CaAg10Al2 (space group #69) was studied in DFT (r2SCAN), where its DOS at the Fermi level equals 0.28 per eV per atom.
Within DFT (r2SCAN), ScNi6P4 (space group #187) is found to have a ρλ along the worst axis of 20.5 ×10⁻¹⁶ Ω m².
ZnCoP2O7 (space group #5) was studied in r2SCAN+U, where its unsigned quadrupole coupling constant (QCC) of Co equals 113 MHz, its highest nuclear quadrupole resonance frequency of cobalt equals 23.1 MHz, its Vzz(P) equals 6.58 ×10²¹ V/m² and its η of the EFG at P equals 0.05.
Within DFT (r2SCAN), Ba5PuN4H2 (space group Amm2) is found to have a site-projected magnetic moment of Pu of 3.44 μ_B.